DFT results

1. cubic Yb3InC (Pm-3m), tin incorporated on the indium sublattice, 1/8 substitution: DFT (r2SCAN) change in volume per atom -0.436 %
2. orthorhombic Mn5Co (Cmmm): MEAM (force field) bulk modulus 148 GPa
3. rhombohedral Fr3K2AgP2 (R-3m): PET-MAD-S 1.6 (machine-learned potential) volume 36.1 Å³/atom
4. tetragonal Mg2CdZnO4 (I-42m), (1 0 0) facet, 11.8 Å thick layer: DFT (PBEsol) electron affinity 5.91 eV
5. Y3CuAl3Si2 (P-62m), (10-10) surface, 5.9 Å film: HISS density of states within about 0.2 eV of the Fermi level 0.166 states/eV per atom
6. monoclinic PdPtSi2S6 (Cm): sX-LDA median energy of the optical transitions 6.518 eV
7. Heusler ScPd2Ga, lead incorporated on the gallium sublattice, doped with 6.25% lead: HISS density of states within about 0.4 eV of the Fermi level 0.338 states/eV per atom
8. monoclinic Ca2LaSbO6 (P2_1/c), (0 0 1) facet, 8.2 Å thick layer: DFT (r2SCAN) (remark: doubtful: the cells may differ in a second way, such as a distortion that only some of them made, so their differences needn't come from the stated change) electron affinity 1.17 eV
9. orthorhombic Mg3CdZn2O6 (Pmm2), aluminum incorporated on the zinc sublattice (site 1 of 2), 1/8 substitution: hybrid DFT (HSE06) calculated widest gap near the Fermi level 2.499 eV, calculated gap between filled and empty levels 0.000 eV
10. tetragonal CuZrP2 (P4/nmm): PET-OMAD-S (machine-learned potential) elastic constant C44 68.35 GPa, Poisson's ratio (Hill average) 0.276, longitudinal speed of sound in a polycrystal 6.049 km/s, transverse speed of sound in a polycrystal 3.364 km/s, elastic Debye temperature 456.6 K
11. hexagonal HfCu2 (P6/mmm), (10-11) facet, 15.6 Å thick layer: DFT (PBEsol) density of states within about 0.2 eV of the Fermi level 0.599 states/eV per atom
12. tetragonal Au4InSnSb2 (I4/mmm), (1 0 0) facet, 5.6 Å thick layer: hybrid DFT (HSE06) (remark: doubtful: it includes the strain energy of another functional's geometry) surface energy 0.42 J/m2
13. tetragonal Zr2Pd9Ga (P4/mmm), tantalum incorporated on the zirconium sublattice, 1/4 substitution: DFT (r2SCAN) density of states within about 0.4 eV of the Fermi level 0.157 states/eV per atom
14. tetragonal NpCl4 (neptunium tetrachloride) (I4_1/amd), (1 1 0) facet, 17.4 Å thick layer: DFT (PBEsol) surface energy 0.14 J/m2
15. Zr3WN6 (Cmc21), neutral Ar interstitial, 40-atom cell, from the pure elements: DFT (r2SCAN) (remark: doubtful: it includes the strain energy of another functional's geometry) defect formation energy 8.24 eV
16. rhombohedral GaAl3As3Bi (R3m): DFT (r2SCAN) energy of formation -0.39 eV/atom
17. monoclinic Rb2SrSn2Se4 (C2/m), (0 1 0) facet, 6.3 Å thick layer: hybrid DFT (HSE06) electron affinity 2.58 eV
18. monoclinic VMoO5 (vanadyl molybdate) (Cm): DFT (PBEsol) lowest optical phonon at the zone centre (negative if imaginary) 151.6 cm⁻¹
19. TaW2MoP4 (P-6m2), (11-20) surface, 4.8 Å film: DFT (r2SCAN) surface energy 2.29 J/m2
20. cubic TaW2Mo (F-43m), neutral vacant tantalum site, 32 atoms/cell: DFT (r2SCAN) mean outward shift of the defect site's first shell of neighbours -0.057 Å, largest shift of a host atom 0.062 Å
21. Ca6SeTe5 (C2/m), Bi substituting for Te (site 1 of 3), 1 in 20: DFT (r2SCAN) net spin moment of the cell 1 μB, largest spin moment on one atom 0.453 μB
22. Mg3Si2 (P4/mbm), Ge substituting for Si, 1 in 16: DFT (r2SCAN) density of states within about 0.4 eV of the Fermi level 0.263 states/eV per atom
23. InSbGeTe4, nickel incorporated on the indium sublattice in a sheet, 1/4 substitution: DFT (PBEsol) (remark: doubtful) work function 4.40 eV
24. pyrite-type GeN2: GLLB-SC calculated widest gap near the Fermi level 3.811 eV, calculated gap between filled and empty levels 3.811 eV